Calculated properties

Calculations on AlGeO3 (space group No. 162) with r²SCAN yield a mean atomic volume of 12 Å³ per atom. With r²SCAN+rVV10, we obtain for SnPtO (space group No. 2) a mean atomic volume of 15 Å³ per atom. With r²SCAN, we obtain for Be7Si2O11 (space group P21) a mean atomic volume of 8 Å³ per atom. With r²SCAN, we obtain for Ba5NiO2 (space group I4/mmm) (remark: the magnetic order is undecided) a maximum local magnetic moment of 0.06 μB, a μ_0M_s of 0.05 T and a spin polarization ratio at the Fermi energy (absolute value) of 12 %. Calculations on the (10-10) facet of AuCs3O (space group No. 194) with r²SCAN yield a surface energy σ of 0.1 J/m². Calculations on GaMn3NbZr (space group No. 164) with r²SCAN yield a ΔHf of -0.2 eV per atom. Calculations on IrOsCe (space group No. 74) with r²SCAN yield a shear modulus of 64 GPa and a Young's modulus of 173 GPa. Calculations on ZrO2 (space group No. 129) with r²SCAN yield a net magnetization of 0.0 μB/atom.